First-principles data

compound, case, method, remark, result
interstitial F near the interface of amorphous Al2O3 on amorphous InGaZn4O7, "7.0 Å into the amorphous InGaZn4O7 from interface 1, bonded to 1 In + 1 Zn at charge +1, bonded to 1 In + 1 Zn at charge -1", TASK, one site in one model; a metastable level in HSE06; the glass itself may hold the carrier; the same calculation in HSE06 missed its lab check, transition level above valence band of amorphous InGaZn4O7 (0/-1) 0.02 eV
Si on Hf's site near the interface of amorphous HfO2 on amorphous InGaZn4O7, "2.5 Å into the amorphous HfO2 from interface 1, at a site bonded to 7 O", DFT (r2SCAN), one site in one model; a metastable level in HSE06; includes a wider rearrangement of the stack; involves a charge at which the stack's own anions bond to each other; not converged with the cell's size; the same calculation in HSE06 missed its lab check, transition level above valence band of amorphous InGaZn4O7 (+2/+1) 0.72 eV